Q: What does r²SCAN and r²SCAN+rVV10 give for Zn2CdMg2Te5 (I-4m2)?
A: The refractive indices for light polarised (across c) is 2.557 and the refractive indices for light polarised (along c) is 2.517.